## Tl3TeBr (C2/m), biaxial ε∥ = +1.5%, (100) plane
hybrid DFT (HSE06) results
remark: without LO-TO splitting
ω_max(Γ): 98 cm^-1